Computed values

With MACE-MPA-0 (machine-learned potential), we obtain for ordered Pb2ZnSe2Te0.5S0.5 [Amm2] (remark: without LO-TO splitting) a highest-frequency Γ mode without LO–TO splitting of 281 1/cm.